Computed values

[DFT-r2SCAN] Y2RuZn (P4/mmm, No. 123): electronic DOS at the Fermi energy = 0.63 per eV per atom
[DFT-r2SCAN] Cu4Ga3 (R-3, No. 148): electronic DOS at the Fermi energy = 0.26 per eV per atom